Computed values

| compound | system | functional | remark | acid ionization constant (pK_a) at 25 °C |
|---|---|---|---|---|
| reaction [Zn(C10H13N2O8)]⁻(aq) ⇌ [Zn(C10H12N2O8)]²⁻(aq) + H⁺(aq) | ligand, in any protonation state: ethylenediaminetetraacetate | r²SCAN-D4/SMD//B3LYP-D4 with 12 explicit outer waters | the same calculation in ωB97M-V/SMD missed its lab check; the method's mean absolute error on like measurements is 2.6 log units | 4.8 |
| solution-phase equilibrium [Ca(C2H7O7P2)(H2O)5]⁺ ⇄ [Ca(C2H6O7P2)(H2O)5] + H⁺ (solvent: water) | ligand, in any protonation state: 1-hydroxyethane-1,1-diphosphonate | r²SCAN-D4/SMD//B3LYP-D4 with 12 explicit outer waters | the same calculation in ωB97M-V/SMD missed its lab check; the method's mean absolute error on like measurements is 2.6 log units | 0.4 |